Calculated properties

Calculations on ordered Cd0.75Hg0.25S0.75Se0.25 (Amm2) with Stillinger-Weber (force field) yield a GH of 34.13 GPa, a modulus of elasticity (Hill average) of 86.24 GPa, a νH of 0.263, a polycrystalline longitudinal sound velocity of 4.286 km s⁻¹, a transverse wave speed cT in a polycrystalline solid of 2.429 km s⁻¹ and a Debye temperature from elastic constants of 272.9 K.
With MACE-MPA-0 (machine-learned potential), we obtain for Ag10PdPt (C2/m) a GH of 32.60 GPa, a modulus of elasticity (Hill average) of 87.87 GPa, a max. Γ phonon freq. (computed cell) of 161.0 cm⁻¹, an enthalpy of mixing ΔH_mix from the Cmmm end members PdAg5 and PtAg5 of -0.314 meV atom⁻¹, a νH of 0.348 and a polycrystalline longitudinal sound velocity of 3.575 km s⁻¹.
Calculations on Br6In2NaY (R3) with DFT (PBEsol) yield a GH of 4.52 GPa, a modulus of elasticity (Hill average) of 12.35 GPa, a stiffness matrix element C11 of 25.98 GPa, a stiffness matrix element C12 of 19.08 GPa and a stiffness matrix element C13 of 11.85 GPa.
Calculations on ordered Ta1.75Nb0.25Mo (I4/mmm) with SevenNet-l3i5 (machine-learned potential) yield a GH of 32.51 GPa, a modulus of elasticity (Hill average) of 92.54 GPa, a max. Γ phonon freq. (computed cell) of 195.5 cm⁻¹, an enthalpy of mixing ΔH_mix from the P4/mmm end members Ta2Mo and Nb2Mo of 8.697 meV atom⁻¹, a νH of 0.423 and a polycrystalline longitudinal sound velocity of 4.191 km s⁻¹.
With MACE-MPA-0 (machine-learned potential), we obtain for Co4MgZr (F-43m) a GH of 53.15 GPa, a modulus of elasticity (Hill average) of 141.9 GPa, a stiffness matrix element C11 of 201.5 GPa, a stiffness matrix element C12 of 114.5 GPa, a stiffness matrix element C44 of 60.77 GPa and a νH of 0.335.
With PET-OMat-S (machine-learned potential), we obtain for Sm3CoSn (Pm-3m) a GH of 20.83 GPa, a modulus of elasticity (Hill average) of 54.66 GPa, a stiffness matrix element C11 of 74.56 GPa, a stiffness matrix element C12 of 35.48 GPa, a stiffness matrix element C44 of 21.74 GPa and a νH of 0.312.
With PET-OMAD-S (machine-learned potential), we obtain for ordered AgAlSe1.5S0.5 (C2) a GH of 16.23 GPa, a modulus of elasticity (Hill average) of 43.38 GPa, a max. Γ phonon freq. (computed cell) of 408.3 cm⁻¹, an enthalpy of mixing ΔH_mix from the I-42d end members AgAlSe2 and AgAlS2 of 1.963 meV atom⁻¹, a νH of 0.336 and a polycrystalline longitudinal sound velocity of 3.686 km s⁻¹.
Calculations on K4Na2AsP (P-6m2) with SevenNet-l3i5 (machine-learned potential) yield a GH of 9.23 GPa, a modulus of elasticity (Hill average) of 23.58 GPa, a stiffness matrix element C11 of 31.68 GPa, a stiffness matrix element C12 of 13.90 GPa, a stiffness matrix element C13 of 11.29 GPa and a stiffness matrix element C33 of 24.71 GPa.
Calculations on SrCuGa3 (I4mm) with MACE-MPA-0 (machine-learned potential) yield a GH of 30.10 GPa, a modulus of elasticity (Hill average) of 75.37 GPa, a stiffness matrix element C11 of 84.65 GPa, a stiffness matrix element C12 of 19.03 GPa, a stiffness matrix element C13 of 40.56 GPa and a stiffness matrix element C33 of 93.07 GPa.
With SevenNet-l3i5 (machine-learned potential), we obtain for ordered BaHf0.5Zr0.5Au2Ga2 (Imm2) a GH of 18.02 GPa, a modulus of elasticity (Hill average) of 49.20 GPa, a max. Γ phonon freq. (computed cell) of 180.1 cm⁻¹, an enthalpy of mixing ΔH_mix from the P-6m2 end members BaHfAu2Ga2 and BaZrAu2Ga2 of 0.329 meV atom⁻¹, a νH of 0.365 and a polycrystalline longitudinal sound velocity of 3.014 km s⁻¹.
With MACE-MPA-0 (machine-learned potential), we obtain for ordered SrCaMgSb0.5As0.5P (Cm) a GH of 29.09 GPa, a modulus of elasticity (Hill average) of 71.60 GPa, a max. Γ phonon freq. (computed cell) of 276.1 cm⁻¹, an enthalpy of mixing ΔH_mix from the Cm end members Sr2Ca2Mg2AsP3 and Sr2Ca2Mg2Sb3As of 12.21 meV atom⁻¹, a νH of 0.231 and a polycrystalline longitudinal sound velocity of 4.877 km s⁻¹.
With PET-OMat-S (machine-learned potential), we obtain for Ag4Si (I-42m) a GH of 22.88 GPa, a modulus of elasticity (Hill average) of 62.43 GPa, a stiffness matrix element C11 of 84.33 GPa, a stiffness matrix element C12 of 66.87 GPa, a stiffness matrix element C13 of 69.48 GPa and a stiffness matrix element C33 of 126.2 GPa.
With EAM (force field), we obtain for AgAlAu3 (Cm) (remark: doubtful: it relaxed to a cell whose proportions differ from the given one's by over 8%) a GH of 28.83 GPa, a modulus of elasticity (Hill average) of 80.72 GPa, a max. Γ phonon freq. (computed cell) of 229.2 cm⁻¹, an enthalpy of mixing ΔH_mix from the I4/m end members Au4Al and Ag4Al of -32.95 meV atom⁻¹, a νH of 0.400 and a polycrystalline longitudinal sound velocity of 3.476 km s⁻¹.
Calculations on BiIn2S3SeY (Pm) with DFT (PBEsol) yield a GH of 22.45 GPa, a modulus of elasticity (Hill average) of 57.16 GPa, a νH of 0.273, a polycrystalline longitudinal sound velocity of 3.562 km s⁻¹, a transverse wave speed cT in a polycrystalline solid of 1.991 km s⁻¹ and a Debye temperature from elastic constants of 223.4 K.
Calculations on Se5Te (C2) with DFT-LDA yield a GH of 24.14 GPa, a modulus of elasticity (Hill average) of 60.18 GPa, a max. Γ phonon freq. (computed cell) of 203.3 cm⁻¹, a ΔE_mix vs. P3121 Te and P3121 Se of 0.442 meV atom⁻¹, a νH of 0.246 and a polycrystalline longitudinal sound velocity of 3.474 km s⁻¹.
Calculations on CsRbIn2O4 (I-4) with MACE-MPA-0 (machine-learned potential) yield a GH of 13.68 GPa, a modulus of elasticity (Hill average) of 36.82 GPa, a stiffness matrix element C11 of 84.05 GPa, a stiffness matrix element C12 of 29.21 GPa, a stiffness matrix element C13 of 33.52 GPa and a stiffness matrix element C33 of 35.59 GPa.
With PET-MAD-S 1.6 (machine-learned potential), we obtain for CaFPt (R-3m) a GH of 17.68 GPa, a modulus of elasticity (Hill average) of 49.94 GPa, a stiffness matrix element C11 of 148.9 GPa, a stiffness matrix element C12 of 128.3 GPa, a stiffness matrix element C13 of 47.16 GPa and a stiffness matrix element C33 of 133.3 GPa.
Calculations on ordered GeSe0.25Te0.75 (Cmmm) with DFT-LDA yield a GH of 48.35 GPa, a modulus of elasticity (Hill average) of 114.5 GPa, a νH of 0.184, a polycrystalline longitudinal sound velocity of 4.408 km s⁻¹, a transverse wave speed cT in a polycrystalline solid of 2.744 km s⁻¹ and a Debye temperature from elastic constants of 310.8 K.
Calculations on AsGaLa2Ni2 (P-6m2) with SevenNet-l3i5 (machine-learned potential) yield a GH of 21.60 GPa, a modulus of elasticity (Hill average) of 59.66 GPa, a stiffness matrix element C11 of 128.1 GPa, a stiffness matrix element C12 of 97.08 GPa, a stiffness matrix element C13 of 64.02 GPa and a stiffness matrix element C33 of 86.28 GPa.
Calculations on Ga5PAs2Sb2 (Imm2) with DFT (PBEsol) yield a GH of 37.85 GPa, a modulus of elasticity (Hill average) of 94.59 GPa, a νH of 0.249, an empirically estimated Vickers hardness of 5.716 GPa, a polycrystalline longitudinal sound velocity of 4.638 km s⁻¹ and a transverse wave speed cT in a polycrystalline solid of 2.680 km s⁻¹.
Calculations on Au2Ca4P4PdPt (Imm2) with HSE06 hybrid DFT yield a GH of 39.17 GPa, a modulus of elasticity (Hill average) of 101.6 GPa, a max. Γ phonon freq. (computed cell) of 359.3 cm⁻¹, a νH of 0.297, a polycrystalline longitudinal sound velocity of 4.524 km s⁻¹ and a transverse wave speed cT in a polycrystalline solid of 2.433 km s⁻¹.
Calculations on FO4STl3 (P-43m) with SevenNet-l3i5 (machine-learned potential) yield a GH of 8.60 GPa, a modulus of elasticity (Hill average) of 23.42 GPa, a stiffness matrix element C11 of 38.17 GPa, a stiffness matrix element C12 of 23.06 GPa, a stiffness matrix element C44 of 9.38 GPa and a νH of 0.361.
With MACE-MPA-0 (machine-learned potential), we obtain for MoO6RbSe (P312) a GH of 15.92 GPa, a modulus of elasticity (Hill average) of 42.13 GPa, a stiffness matrix element C11 of 102.2 GPa, a stiffness matrix element C12 of 53.13 GPa, a stiffness matrix element C13 of 10.61 GPa and a stiffness matrix element C33 of 48.58 GPa.
With MACE-MPA-0 (machine-learned potential), we obtain for ordered Sn1.5Si1.5N4 (R-3m) a GH of 107.9 GPa, a modulus of elasticity (Hill average) of 273.4 GPa, a stiffness matrix element C11 of 360.6 GPa, a stiffness matrix element C12 of 133.8 GPa, a stiffness matrix element C13 of 95.27 GPa and a stiffness matrix element C33 of 394.1 GPa.